Computed values

With HISS, we obtain for substitutional N on an O site near the amorphous Al2O3/amorphous InGaZn4O7 interface (mixed Ga/In/Zn coordination (1/1/2), 6.4 Å inside a-InGaZn4O7 from interface 1) (remark: one site in one model; includes a wider rearrangement of the stack; the same calculation in HSE06 missed its lab check) a (+2/+1) charge transition level above the VBM of amorphous InGaZn4O7 of 1.91 eV and a (+1/-1) charge transition level above the VBM of amorphous InGaZn4O7 of 1.98 eV.